Computed values

Compound, Space group, Case, Functional, Remark, Result
(2×1)-reconstructed Si(100) surface with each dimer atom capped by one F, -, "surface Si atom (bonded to F and 2 Si, and to O of the adsorbate; 1.4 Å below the adsorbate-free surface's top heavy atom) beside reacted HCOOH (inserted into a surface Si-Si bond), coverage = 0.85/nm2", r2SCAN on r2SCAN+rVV10 geometries, other products may be lower, "atoms-in-molecules (AIM) charge on Si in the ground state 1.61 e; Bader charge on Si in the core-hole state, including the charge of the hole 0.90 e"
an N dangling bond (backed by three Ga) with added F near the interface of Al2SiO5 on GaN(0001), -, "1.2 Å into the GaN from interface 2, the N face, (000-1), of GaN against Al2SiO5", HSE, one site in one model; a lower structure may be missing; the passivant doesn't stay bonded at the defect; the defect moves or rebonds away from this site; its depth differs with its charge; this method missed its lab check, "E(0/-1) − E_V, with E_V of GaN 0.78 eV; E(-1/-2) − E_V, with E_V of GaN 2.16 eV"
Ga2O3 in the amorphous phase, -, "Ga atom (bonded to 4 O; 2.76 Å from the defect) at an O vacancy with one H 2.1 Å away (charge -1; as H on metal; the missing O was bonded to 3 Ga; the metals nearest to the vacant site are Ga at 1.4 Å, Ga at 1.6 Å, Ga at 2.2 Å, Ga at 3.2 Å and Ga at 3.6 Å)", r²SCAN, "not checked against measurements; a learned potential made the glass; metals trap two of the electrons; without the cell's charged background, about 0.2 eV higher per unit of positive charge; with the core hole its sign may differ", "initial-state Ga 1s core-level shift (CLS) from the mean Ga binding energy in the defect-free film 0.17 eV; initial-state contribution to the Ga 1s binding energy shift, referenced to the same atom with no defect present -0.14 eV"
H2 adsorbate on Si-terminated TaSi2(10-12) bearing 9.2 Cl atoms nm⁻², -, simulation cell of 1.53 nm² in the surface plane, optB88-vdW//rev-vdW-DF2, the same calculation in rev-vdW-DF2 missed its lab check on clean surfaces; the surface itself rearranges; the layer rearranges into a lower form than its reference; may include a further rebuilding of the surface; the layer is metastable, energy of adsorption (negative = exothermic) -0.08 eV; ΔE_ads relative to the clean surface (positive = weaker adsorption) 0.00 eV
gas-phase protolysis MoO2(acac)2 + HCl → MoO2(acac)Cl + Hacac, -, "Hacac: acetylacetone (enol), acac: acetylacetonate", transition-state theory with Eckart tunneling on ωB97M-V//ωB97X-D3(BJ), this method missed its lab check on rates, log10 of the ratio of reaction rate to collision rate at 100 °C in the high-pressure limit -9.3; log10 of the ratio of reaction rate to collision rate at 200 °C in the high-pressure limit -8.2; log10 of the ratio of reaction rate to collision rate at 300 °C in the high-pressure limit -7.5; log10 of the ratio of reaction rate to collision rate at 400 °C in the high-pressure limit -6.9
amorphous In-Ga oxide (In:Ga = 1:1), -, "O atom (bonded to 2 In and 2 Ga; 3.01 Å from the defect) at an O vacancy (charge +2; the missing O was bonded to 2 In and 1 Ga; nearest metals In at 1.9 Å, In at 2.3 Å, Ga at 2.6 Å, Ga at 3.1 Å and In at 3.2 Å)", r²SCAN, "not checked against measurements; a learned potential made the glass; without the cell's charged background, about 0.2 eV higher per unit of positive charge; with the core hole its sign may differ", "initial-state O 1s core-level shift (CLS) from the mean O binding energy in the defect-free film 0.06 eV; initial-state contribution to the O 1s binding energy shift, referenced to the same atom with no defect present 0.15 eV"
amorphous Si3N4 with 4.3 NH2 and 4.3 NH per nm², -, "C atom (in C11H20O2; bonded to 2 C and O) of reacted 2,2,6,6-tetramethyl-3,5-heptanedione (enol) (inserted into a surface Si-N bond), coverage 0.43 per nm²", PBEsol ΔSCF on r2SCAN+rVV10 geometries, "its lab check passed, but had no case like this; one small patch, and a learned potential made the glass; the surface is metastable, as it has a lower form; other products may be lower", BE(C 1s) relative to E_vac of the surface prior to adsorption (single-line experimental calibration) 290.19 eV
Si(C2H5)(CH3)2-OSiH3 (cluster model of a silylated oxide or low-k film) undergoing Si-O bond cleavage in water by HF with H3O⁺, -, "with 3 extra waters treated explicitly, 1 mol L⁻¹ preassembled etchant, direct pathway involving no adduct", r2SCAN-D4/SMD//B3LYP-D4, this method missed its lab check, "G_rel of the reactant complex (RC) at 25 °C, with the infinitely separated reactants set to zero 30.4 kJ mol⁻¹; Gibbs energy of activation Δ‡G with respect to the separate reactants (Si-F forms as Si-O breaks, transfer of 3 H, T = 25 °C) 86.1 kJ mol⁻¹; product-complex free energy at 25 °C, referenced to the free reactants 11.7 kJ mol⁻¹"
cubic hafnium carbide (HfC), No. 225, "Ru impurity, chemical potentials bounded by the elemental phases or spontaneous vacancy formation, competing compounds not considered", r²SCAN, this method missed its lab check, "activation energy for C-vacancy-mediated diffusion at equilibrium under Hf-rich conditions, referenced to the most stable site 4.31 eV; equilibrium activation energy Q for diffusion via C vacancies in the C-rich limit, measured from its lowest-energy site 8.65 eV"
gaseous Si(vinyl), -, name: vinylsilicon, binary-encounter-Bethe (BEB) theory on G0W0 levels//ωB97X-D3(BJ), not checked against measurements, total cross section for ionization by electron impact at 8 eV 0.201 Å²; total cross section for ionization by electron impact at 10 eV 0.654 Å²; total cross section for ionization by electron impact at 12 eV 1.52 Å²; total cross section for ionization by electron impact at 15 eV 2.86 Å²; total cross section for ionization by electron impact at 20 eV 5.03 Å²; total cross section for ionization by electron impact at 30 eV 7.77 Å²
tetragonal germanium dioxide, -, Nb substitutional on Ge, HSE, this method missed its lab check on levels, FWHM at 300 K of the luminescence from hole capture by a centre of charge 0 0.68 eV
amorphous oxide of In and Ga in the atomic ratio 1:5, -, "O atom (bonded to 1 In and 2 Ga at 1.82 to 2.05 Å), quenched, defect-free, sample ID 8", HSE06 on r2SCAN geometries, such values missed their lab check; a learned potential made the glass, ¹⁷O NMR quadrupolar coupling parameter C_Q 4.85 MHz
Au, Fm-3m, dissolved Be, r²SCAN, this method missed its lab check on differences between solutes, "equilibrium vacancy-mechanism diffusion activation energy Q, measured from its lowest-energy site 0.45 eV"
"oxidative addition of H2O to Ir(hfac)(CO)2 in the gas phase, giving IrH(hfac)(OH)(CO)2", -, hfac: hexafluoroacetylacetonate, ωB97X-D3(BJ), -, reaction entropy change ΔS at 298 K and a pressure of 1 bar -147.0 J/(mol K); zero-point vibrational energy contribution to the heat of reaction 4.7 kJ mol⁻¹
"SiO2/4H-SiC (polar faces, model 4)", -, "regular C-C bond with added O (charge 0; 0.5 Å into the 4H-SiC from the interface at the Si face (0001) of 4H-SiC; nearest its centre are C at 0.6 Å, O at 1.2 Å and C at 1.3 Å) in a stack", PBEsol on HSE06 geometries, "atoms' shifts narrowly missed their lab check; one small model of the interface; a bond of the stack has broken; the named bond stays whole, and another breaks", "initial-state O 1s XPS shift produced by the defect at a single atomic site 2.9 Å from its center 0.20 eV; change in Si 2p binding energy on introducing the defect (initial-state model, 2-atom average at 3.0 Å from the defect centre) 0.00 eV; initial-state Si 2p XPS shift produced by the defect at a single atomic site 3.1 Å from its center 0.03 eV; initial-state O 1s XPS shift produced by the defect at a single atomic site 3.1 Å from its center -0.02 eV; change in C 1s binding energy on introducing the defect (initial-state model, 2-atom average at 3.4 Å from the defect centre) 0.01 eV; change in Si 2p binding energy on introducing the defect (initial-state model, 2-atom average at 3.4 Å from the defect centre) 0.01 eV"
InAl3As4, P-43m, "Bi on As's site, an ordered alloy", r2SCAN with HSE06 band edges, "not converged with the cell's size; spin-orbit coupling matters here, and is left out; a charge may not be stable", ε(1+/0) − E_v 0.03 eV; E_c − ε(1+/0) 2.12 eV
gas-phase dissociative ionization e⁻ + Pd(OH)(Me-amd) → Pd(Me-amd) + OH⁺ + 2 e⁻, -, "Me-amd: N,N'-dimethylacetamidinato", PBE0-D3(BJ)//ωB97X-D3(BJ), not checked against measurements, thermochemical threshold E_th(0 K) 15.86 eV
amorphous oxide of In and Zn in the atomic ratio 1:5, -, "O atom (neighbours Zn at 1.93 Å (which has 3 O), Zn at 2.01 Å (5 O), In at 2.03 Å (4 O); 2.36 Å from the defect) at an O vacancy with one H 3.3 Å away (charge 0; as H on metal; the missing O was bonded to 4 Zn; the metals nearest to the vacant site are In at 1.8 Å, Zn at 2.0 Å, Zn at 2.1 Å, In at 2.5 Å and Zn at 3.4 Å)", r²SCAN, not checked against measurements; a learned potential made the glass; it may ionize in a larger cell; this form is never the stable one in HSE06, oxygen-17 isotropic hyperfine coupling (HFC) -15.6 MHz; smallest-magnitude principal value of the ¹⁷O hyperfine tensor -1.1 MHz; ¹⁷O hyperfine coupling A_yy (intermediate-magnitude principal value) -1.3 MHz; ¹⁷O hyperfine principal value (largest in magnitude) -44.5 MHz
water attack on cluster-modeled SiGe (Si(GeH3)(OH)2-GeH3) with Si-Ge bond rupture in aqueous solution, -, "pure water, 6 explicit water molecules added, via the associative pathway", r2SCAN-D4/SMD//B3LYP-D4, this method missed its lab check, "G_rel of the reactant complex (RC) at 25 °C, with the infinitely separated reactants set to zero 3.7 kJ mol⁻¹; relative Gibbs energy of TS1 (Si-O formation, 25 °C, separated reactants taken as zero) 54.1 kJ mol⁻¹; ΔG(INT1, adduct) at 25 °C relative to separated reactants 47.8 kJ mol⁻¹; Gibbs energy of the Si–Ge cleavage/H-transfer transition state TS2 at 25 °C relative to the reactants at infinite separation 57.0 kJ mol⁻¹; Gibbs free energy of the second intermediate (bond cleaved, new group on the central atom) relative to the separated reactants at 25 °C 31.0 kJ mol⁻¹; product-complex free energy at 25 °C, referenced to the free reactants -86.8 kJ mol⁻¹"
(111) face of bare platinum, -, "ordered monolayer of the phosphonic acid C6H2F5O3P (R-PO(OH)2 → RPO3H* + ½ H2, R = pentafluorophenyl), 2-molecule cell, 4.28 molecules/nm²", optB88-vdW on rev-vdW-DF2 geometries, this kind of calculation missed its lab check; such changes were mostly too negative; noisy by about 0.05 eV, work-function modification Δϕ due to the coating -0.36 eV
amorphous phase of In-Ga-Zn-O with 1:2:1 cation stoichiometry, -, "O atom (neighbours Ga at 1.88 Å (which has 4 O), Zn at 1.98 Å (4 O), Zn at 2.04 Å (4 O), In at 2.48 Å (6 O)), sample 6, generated by quenching, no defect introduced, smeared by 1 eV, energy axis anchored to the peak position measured for ZnO", LAK with a full core hole on r2SCAN geometries, such values missed their lab check; a learned potential made the glass, "O K-edge absorption onset at a cross section of 0.25 Mb 532.19 eV; O K-edge XAS intensity-weighted average energy (IWAE, 528–548 eV) 538.19 eV; energy position of peak 1 of 2 in the O K-edge X-ray absorption near-edge structure 534.6 eV; O K-edge XAS peak position (peak 2 of 2) 539.0 eV"
adsorbed SiOCH3 on ZrSi2(021) (axes c < a < b) with Si termination, -, -, rev-vdW-DF2, this method missed its lab check, "formation energy ΔE_f with respect to gaseous CH4, H2O, SiH4 and H2 -0.54 eV"
cubic strontium titanate, -, Cr interstitial, r2SCAN with HSE06 band edges, a lower state may be missing, no-phonon line energy for electron trapping by the defect in charge state +4 1.72 eV; reorganisation energy λ for electron capture by a centre of charge +4 1.12 eV; average phonon energy ⟨ħω⟩ for electron trapping at a defect of charge +4 74 meV; lower bound to the Huang-Rhys S factor for electron capture at a centre in charge state +4 15.1; classical CC-diagram barrier to nonradiative electron trapping by a defect of charge +4 0.08 eV
clean Si0.75Ge0.25(001)-(2×1) at the in-plane lattice constant of Si (−1.0% strain), -, "reaction Sn (adatom) + Si (top layer) → Sn (top layer) + Si (adatom) (an adatom's exchange into the top layer), 2.36 nm² slab cell", HSE06-D3(BJ)//r2SCAN+rVV10, not checked against measurements; a spin crossing wasn't calculated; its electronic state is in doubt; one random arrangement of the alloy, energy barrier 1.54 eV; activation energy of the reverse reaction 1.28 eV
α-PbO2-type TiO2 with 1 Er and 1 Ta both substituting for Ti per 16 formula units, -, "lowest-energy configuration found, zero stress", LDA, the same calculation in r2SCAN+rVV10 missed its lab check; the rutile cell can't hold a distortion that may lower it; these methods wrongly put other TiO2 phases below rutile; the α-PbO2-type cell's phonons weren't tested, relative energy (rutile = 0) -50.6 meV per formula unit
RuTi, Pm-3m, Cr on Ti's site, PBEsol on r2SCAN geometries, not checked against measurements, dissolution energy of Cr with elemental bulk Cr and Ti as reference states 2.14 eV
"bare Ge(100), with buckled dimers (p(2×2))", -, "band of the Ge-N stretch of N bonded to two C and Ge (mixed with the motion of the slab's own bonds; the lower in wavenumber of 2 such; one mode per cell) at the reacting site after the step Hf(NEtMe)4 → Hf(NEtMe)3* + NEtMe*, 1.3 nm² cell", GGA-PBEsol, another conformer than in r2SCAN+rVV10; the product may have lower forms, average length of the bonds undergoing the stretching vibration 1.880 Å
fcc Ir Σ5(310)[001] STGB (Th on a host site at the boundary), -, "boundary area 0.23 nm² per thorium atom, laterally clamped tension normal to the boundary at 0 K, bicrystal with 44 sites, least width 3.9 Å, boundary spacing 14 Å, clean bicrystal length as gauge length, tension counted positive", GGA-PBEsol, -, normal stress under 0% tensile strain -12.3 GPa; normal stress under 3% tensile strain 4.1 GPa; normal stress under 6% tensile strain 16.4 GPa; normal stress under 9% tensile strain 24.0 GPa; normal stress under 12% tensile strain 25.9 GPa; normal stress under 12.75% tensile strain 26.4 GPa
orthorhombic iridium monosilicide (IrSi), No. 62, "Co substitutional on Si, chemical potentials bounded by the elemental phases or spontaneous vacancy formation, competing compounds not considered", PBEsol on r2SCAN geometries, not checked against measurements, "defect formation energy of dissolved Co, Ir-rich chemical potentials, bulk Co reference 1.67 eV; defect formation energy of dissolved Co, Si-rich chemical potentials, bulk Co reference 3.13 eV"
ordered Hf0.5Zr0.5O2, No. 7, "F–F defect pair (F_O–F_O), polar orthorhombic phase, Hf and Zr in alternate (001) planes, charge +1, spin 1/2, on the O site with 1 Hf and 2 Zr at a mean 2.11 Å and the O site with 2 Hf and 1 Zr at a mean 2.11 Å, about C1 symmetry, nucleus: Zr with 7 O at 2.03 to 2.30 Å, 3.47 Å from the atom with the most spin", r2SCAN on HSE06 geometries, not checked against measurements; this charge is never the stable one, ⁹¹Zr quadrupole coupling constant C_Q 22.9 MHz
gaseous AuMe(CNMe), -, name: methyl(methyl isocyanide)gold, binary-encounter-Bethe (BEB) theory on G0W0 levels//ωB97X-D3(BJ), not checked against measurements, total cross section for ionization by electron impact at 10 eV 0.309 Å²; total cross section for ionization by electron impact at 12 eV 1.50 Å²; total cross section for ionization by electron impact at 15 eV 3.70 Å²; total cross section for ionization by electron impact at 20 eV 7.41 Å²; total cross section for ionization by electron impact at 30 eV 12.7 Å²; total cross section for ionization by electron impact at 50 eV 16.8 Å²
w-aluminum nitride, -, "O–O defect pair (O_N–O_N), charge -1, spin 1/2, about C1 symmetry, nucleus: Al with 4 N at 1.85 to 1.90 Å, 5.32 Å from the atom with the most spin", HSE, this charge is never the stable one; the isotropic part lacks core polarization, ²⁷Al isotropic hyperfine coupling constant 28.3 MHz; axial part b of the aluminum-27 hyperfine interaction (A∥ = A_iso + 2b) 1.38 MHz